Calculated properties

Within LAK, K3ClI2 (P-3m1, No. 164) (+2.4% biaxial strain in the (11-20) plane, other dimensions held) is found to have a calculated E_gap of 4.07 eV.

Fe6PtPd5 intermetallic (P4/mmm, No. 123) (-0.8% uniaxial strain along [100]) was studied in PBE, where its calculated E_gap equals 0.00 eV.

Within HSE06@PBE, ordered WS0.25Se1.5Te0.25 (Cm, No. 8) is found to have a calculated E_gap of 1.27 eV.

Within vdW-DF-cx, the scandium gallium oxide ScGaO3 (R32, No. 155) (-2.4% biaxial strain in the (0001) plane) is found to have a calculated E_gap of 3.97 eV.

the titanium tantalum germanide TiTaGe2 (Pmm2, No. 25) was studied in PBE, where its calculated E_gap equals 0.00 eV.

Within WC, the potassium barium titanium oxide KBaTi2O6 (P4/mmm, No. 123) (+0.8% biaxial strain in the (001) plane) is found to have a calculated E_gap of 0.00 eV.

La2Si2O7 (Fd-3m, No. 227) (-0.8% uniaxial strain along [001]) was studied in HSE06, where its calculated E_gap equals 5.50 eV.

NiAuMg2 (P4/mmm) (+0.5% biaxial strain in the (110) plane) was studied in PBE, where its calculated E_gap equals 0.00 eV.

Within PBE, the potassium gold antimonide K3Au3Sb2 (R-3m, No. 166) is found to have a calculated E_gap of 1.09 eV.

Sn3SiGe4 (R3) was studied in revTPSS, where its calculated E_gap equals 0.00 eV.

TaNbW2Se8 (Pm) was studied in r2SCAN, where its calculated E_gap equals 0.00 eV.

Within PBE, AuZn intermetallic (P63/mmc, No. 194) is found to have a calculated E_gap of 0.00 eV. When AuZn (CsCl type, Pm-3m) is measured, the band gap is 0 eV (a metal, no gap).

Within MS2, ordered In0.2Al0.8Sb (Cm, No. 8) (on the lattice of InGa4Sb5) is found to have a calculated E_gap of 1.32 eV.

Within HSE06@PBE, ordered Ba0.5Sr0.5ZrO3 (P4/mmm, No. 123) (P4/mmm order with 33% unlike pairs) (remark: doubtful: the cells may differ in a second way, such as a distortion that only some of them made, so their differences needn't come from the stated change) is found to have a calculated E_gap of 5.05 eV.

WMo (Cmmm) (+1% uniaxial strain along [001]) was studied in PBE, where its calculated E_gap equals 0.00 eV.

Fe7CoNi6 (P4/mmm) was studied in r2SCAN, where its calculated E_gap equals 0.00 eV.